Q: What does MS-PBEl give for InAl$_2$NSb$_2$ in Cm (on the lattice of InGa2NSb2)?
A: The calculated energy band gap is 0.00 eV.

Q: What does HISS give for Ta$_6$WPd in I4/mmm?
A: The calculated energy band gap is 0.00 eV.

Task: estimate the HSE result for CsCl-type LaIn in Pm$\bar{3}$m.
Answer: calculated energy band gap 0.00 eV

Task: estimate the rVV10 result for C9H6FeO8 in P-1 (at 1.5 GPa).
Answer: calculated energy band gap 2.25 eV